Simulation summary

[LAK on r2SCAN geometries] low-density non-crystalline InGaZnO4 (mass density 5.24 g/cm³), O atom (of a hydroxyl; neighbours Zn at 1.95 Å (which has 4 O), Zn at 2.07 Å (4 O), In at 2.35 Å (6 O); H at 0.969 Å; 0.97 Å from the defect) at interstitial H (charge +1; as a hydroxyl; nearest metals Zn at 2.4 Å, Zn at 2.5 Å, In at 2.7 Å, Ga at 3.5 Å and In at 3.6 Å) (remark: such values missed their lab check; a learned potential made the glass): quadrupole coupling C_Q of ¹⁷O = -6.80 MHz, field-gradient asymmetry η = 0.28